We ran r²SCAN on BaB4O7 (Pnma) and found that its mass density is 4.55 g cm⁻³, its energy above the convex hull of competing phases is -13 meV/atom and its cohesive energy (E_coh) is 6.70 eV per atom. When BaB4O7 (monoclinic, P21/c) is measured, the density is 3.57 g/cm³ (single crystal). When Ga2AlN3 (Imm2) is calculated with r²SCAN, the mass density is 5.21 g cm⁻³, the energy above the convex hull of competing phases is 12 meV/atom and the cohesive energy (E_coh) is 4.89 eV per atom.